Compound & Symmetry & Case & observed & Theory & Remark & Largest atomic spin magnetic moment [μ_B] \\
\hline
Eu$_2$AgGe$_3$ & Fddd & - & - & PBE+U & - & 6.750 \\
KFeTe$_2$ & C2/c & - & - & PBEsol & - & 2.848 \\
LuMn$_3$B$_4$O$_{12}$ & R32 & - & - & r2SCAN & - & 3.900 \\
CrTiCN & R3m & -3% biaxial strain in the (0001) plane & - & r2SCAN & doubtful & 2.301 \\
Co2Zn2Ta2O9 & P-3c1 & - & - & r2SCAN & - & 2.670 \\
Gd$_2$Ni$_{21}$C$_6$ & Fm$\bar{3}$m & - & - & PBE+U & - & 6.900 \\
LiCo$_5$O$_8$ & Pmna & - & - & r2SCAN & - & 2.820 \\
V$_3$Mn$_3$Tl$_4$O$_{12}$ & F222 & - & - & PBE+U & - & 4.610 \\
MoOS & F$\bar{4}$3m & - & - & LDA & - & 1.615 \\
CaMnO3 & I4/mcm & - & CaMnO3 (orthorhombic perovskite, Pnma): ordered moment = 2.75 μB (for Mn) & RPBE & - & 2.483 \\
Cr$_4$Al$_{13}$Ge$_4$ & F$\bar{4}$3m & - & - & PBE & - & 0.450 \\
AlMn & Pm-3m & - & AlMn (τ, P4/mmm): ordered moment = 1.94 μB (for Mn) & PBEsol & not the ground state & 1.530 \\